DFT results

crystal	space group	theory	remark	formation energy referenced to the R3m phases of HfTeHI and HfSeHI [meV per atom]
Hf2TeSeH2I2	Pm	PBE0-1/3	doubtful: it includes the strain energy of another functional's geometry	1.267